Calculations on a Na(111) [Im-3m]/ZrSe2(0001) [P-3m1] stack with r2SCAN+rVV10 yield a minimum atom–atom distance between film and substrate of 2.83 angstrom and an interface dipole Δ of -2.58 eV.
With r2SCAN+rVV10, we obtain for Fm-3m TiN(100) on Pnma YAlO3(001) a minimum atom–atom distance between film and substrate of 2.02 angstrom and an interface dipole Δ of -0.223 eV.
With r2SCAN+rVV10, we obtain for a Mo2N(001) [I4_1/amd]/SiO2(001) [I-42d] stack a minimum atom–atom distance between film and substrate of 1.78 angstrom.
With r2SCAN+rVV10, we obtain for a BaMg2Bi2(0001) [P-3m1]/Si(111) [Fd-3m] stack a minimum atom–atom distance between film and substrate of 2.50 angstrom.
Calculations on a Mg2Ge(110) [Fm-3m]/Ba3P4(100) [Fdd2] stack, lattice match 2 with r2SCAN+rVV10 yield a minimum atom–atom distance between film and substrate of 2.45 angstrom.
Calculations on a Nb2AlC(0001) [P6_3/mmc]/SrSb2O6(11-20) [P-31m] stack with r2SCAN+rVV10 yield a minimum atom–atom distance between film and substrate of 2.05 angstrom and an interface dipole Δ of 0.000788 eV.
Calculations on P4/mmm TiAl(101) on Pnma Mg2SiO4(100) with r2SCAN+rVV10 yield a minimum atom–atom distance between film and substrate of 2.08 angstrom and an interface dipole Δ of 1.92 eV.
Calculations on I4/mmm TiAl3(101) on P-31m CaSb2O6(10-11), fit 3 with r2SCAN+rVV10 yield a minimum atom–atom distance between film and substrate of 1.78 angstrom and an interface dipole Δ of 0.108 eV.
Calculations on a Pd(100) [Fm-3m]/CdZnTe2(001) [P-4m2] [zincblende (100)] stack with r2SCAN+rVV10 yield a minimum atom–atom distance between film and substrate of 2.48 angstrom and an interface dipole Δ of 0.791 eV.
With r2SCAN+rVV10, we obtain for an IrO2(100) [P4_2/mnm]/AlGaN2(100) [Pmc2_1] [wurtzite (11-20)] stack a minimum atom–atom distance between film and substrate of 1.51 angstrom and an interface dipole Δ of 1.60 eV.
With r2SCAN+rVV10, we obtain for a Ni3Sn4(001) [C2/m]/Sb2Se3(100) [Pnma] stack a minimum atom–atom distance between film and substrate of 2.26 angstrom and an interface dipole Δ of 0.135 eV.
Calculations on a ZrIr3(110) [Pm-3m]/NaMgF3(001) [Pnma] stack with r2SCAN+rVV10 yield a minimum atom–atom distance between film and substrate of 2.14 angstrom and an interface dipole Δ of 0.354 eV.
Calculations on an Al(111) [Fm-3m]/CdO(100) [Fm-3m] stack with r2SCAN+rVV10 yield a minimum atom–atom distance between film and substrate of 1.85 angstrom and an interface dipole Δ of 0.742 eV.
Calculations on a Co(10-10) [P6_3/mmc]/SrSi6N8(010) [Imm2] stack with r2SCAN+rVV10 yield a minimum atom–atom distance between film and substrate of 2.00 angstrom and an interface dipole Δ of -0.0162 eV.
Calculations on a TiAl(001) [P4/mmm]/ErNiSb(100) [F-43m] stack with r2SCAN+rVV10 yield a minimum atom–atom distance between film and substrate of 2.45 angstrom and an interface dipole Δ of 1.06 eV.
With r2SCAN+rVV10, we obtain for a CuAl(11-2) [C2/m]/HoNiSb(110) [F-43m] stack a minimum atom–atom distance between film and substrate of 2.39 angstrom and an interface dipole Δ of 0.808 eV.
Calculations on I-4 Ni3P(110) on R-3 MgPSe3(0001) with r2SCAN+rVV10 yield a minimum atom–atom distance between film and substrate of 2.29 angstrom and an interface dipole Δ of 0.253 eV.
Calculations on a Hf3Ge2(111) [P4/mbm]/InSb(110) [F-43m] stack with r2SCAN+rVV10 yield a minimum atom–atom distance between film and substrate of 2.85 angstrom and an interface dipole Δ of -0.520 eV.
With r2SCAN+rVV10, we obtain for a ThTe(110) [Pm-3m]/Mg2Ge(111) [Fm-3m] stack a minimum atom–atom distance between film and substrate of 2.76 angstrom and an interface dipole Δ of -0.288 eV.
Calculations on a Nb(111) [Im-3m]/Lu2SiO5(11-1) [C2/c] stack with r2SCAN+rVV10 yield a minimum atom–atom distance between film and substrate of 2.10 angstrom and an interface dipole Δ of 1.17 eV.
With r2SCAN+rVV10, we obtain for Fm-3m Al(100) on Pmna PdP2O6(210) a minimum atom–atom distance between film and substrate of 1.78 angstrom and an interface dipole Δ of -3.91 eV.
With r2SCAN+rVV10, we obtain for a Cu(111) [Fm-3m]/Ba2PbO4(001) [I4/mmm] stack a minimum atom–atom distance between film and substrate of 1.97 angstrom and an interface dipole Δ of 2.55 eV.
With r2SCAN+rVV10, we obtain for an YCo5(10-10) [P6/mmm]/Ag2BaGeS4(110) [I-42m] stack a minimum atom–atom distance between film and substrate of 2.23 angstrom and an interface dipole Δ of -0.120 eV.
Calculations on a Cd(0001) [P6_3/mmc]/LaBO3(101) [Pnma] stack with r2SCAN+rVV10 yield a minimum atom–atom distance between film and substrate of 2.46 angstrom and an interface dipole Δ of 1.09 eV.